DFT results

solid Fe(C5H7O3)3 (C5H7O3 has SMILES COC(=O)C=C(C)[O-]), molecular solid, space group: P-1, formula units per primitive cell: 2, packing: hypothetical, from the Al analog by rev-vdW-DF2 (remark: this method missed its lab check on differences between like compounds; this functional's sublimation energies depend on the pseudopotentials) => vibrationless sublimation energy Δ_subE at 0 K 141.3 kJ mol⁻¹, subl. enthalpy (298 K) 136.7 kJ mol⁻¹, energy cost of breaking up the lattice into free molecules without geometry relaxation 148.5 kJ mol⁻¹, energy change upon gas-phase geometry optimization of a molecule extracted from the crystal -7.1 kJ mol⁻¹